When subsurface interstitial H under the Cu(110) surface (1.8 H atoms/nm², most stable site 2.15 to 4.3 Å deep) is calculated with rev-vdW-DF2, the H vibrational frequency (lowest of three modes, frozen lattice) is 692 cm-1, the H vib. freq. (fixed host, 2nd highest of 3 modes) is 697 cm-1 and the H local vibrational mode (LVM) frequency, highest of three, host frozen is 720 cm-1.
We ran rev-vdW-DF2 on the saddle point for H migration into the Pd(100) surface (1.6 H atoms per nm², between the lowest-energy surface and subsurface (depth ≤ 2.15 Å) sites) and found that its frozen-host vibration frequency of the hydrogen atom for the softer of its two modes transverse to the path is 1094 cm-1 and its H vib. freq. (fixed host, higher of 2 modes ⊥ to path) is 1319 cm-1.
When the transition state for diffusion of H into the Si-terminated C54-TiSi2(111) surface (axes a < b < c, 1.5 H atoms/nm², between its most stable site up to 2.15 Å deep and that 2.15 to 4.3 Å deep) is calculated with rev-vdW-DF2 (remark: the clean surface is partly reconstructed), the frozen-host vibration frequency of the hydrogen atom for the softer of its two modes transverse to the path is 508 cm-1 and the H vib. freq. (fixed host, higher of 2 modes ⊥ to path) is 1573 cm-1.
When Ni/Si-terminated NiSi(010) with H at the transition state for inward diffusion (axes b < a < c, 1.7 H atoms/nm², between its most stable site on the surface and that up to 2.15 Å deep) is calculated with rev-vdW-DF2, the frozen-host vibration frequency of the hydrogen atom for the softer of its two modes transverse to the path is 1061 cm-1 and the H vib. freq. (fixed host, higher of 2 modes ⊥ to path) is 1484 cm-1.